DFT results

crystal; symmetry; theory; result
Ca2PbI6; C2/m; rVV10; calculated minimum direct energy gap 2.897 eV
Zr2VWCo2Si4; C222; PBEsol; bulk modulus B 182 GPa
HfSnO4; Pnc2; MACE-MPA-0 (machine-learned potential); ΔE_mix vs. Pbcn SnO2 and Pbcn HfO2 30.80 meV per atom
InLa2O6Sc; R-3, rhombohedral; LDA+U; calculated minimum direct energy gap 4.361 eV